We ran ωB97M-V//ωB97X-D3(BJ) on the gas-phase dissociative ionization e⁻ + Sn(OAc) → Sn⁺ + OAc + 2 e⁻ (remark: not checked against measurements) and found that its thermodynamic threshold energy at 0 K is 11.14 eV.